Simulation summary

According to r2SCAN, the Si interstitial in BaSrO$_2$ in R$\bar{3}$m has a volume occupied by a single inserted Si atom of 21.0 Å³ and a change in total magnetization of the cell upon insertion of one Si atom of 0.00 Bohr magnetons.

At the r2SCAN+U level, the Si interstitial in La$_9$Ni$_5$O$_{19}$ in Fmm2 (remark: with one Ni atom pushed out of its site) shows a volume occupied by a single inserted Si atom of 8.4 Å³.

At the r2SCAN level, interstitial Si in Y3AlN in Pm-3m shows a volume occupied by a single inserted Si atom of 19.3 Å³ and a change in total magnetization of the cell upon insertion of one Si atom of 0.00 Bohr magnetons.

According to r2SCAN, the Si interstitial in CaGd$_4$O$_7$ in P$\bar{1}$ has a volume occupied by a single inserted Si atom of 21.3 Å³ and a change in total magnetization of the cell upon insertion of one Si atom of 0.00 Bohr magnetons.